Simulation summary

Compound  Method  Remark  φBn [eV]  φBp [eV]
TiSi₂(001) [Fddd] contact on rhombohedral AlF₃(0001)  r²SCAN+rVV10 with HSE06 band edges  this method failed a lab check: a barrier's change between two metals on one substrate  2.73  8.02
1L SnO/Rh(110) interface  r²SCAN+rVV10 with HSE06 band edges  this method failed a lab check: a barrier's change between two contacts, against spectra  2.327  1.662
Ta on H-terminated diamond(110)  r²SCAN with HSE06 band edges  this method failed its lab check  4.70  0.59
I4/mcm Ta5Ge3(101) on P63/mmc AgCoO2(0001)  r²SCAN+rVV10 with HSE06 band edges  this method failed a lab check: a barrier's change between two metals on one substrate  0.42  2.38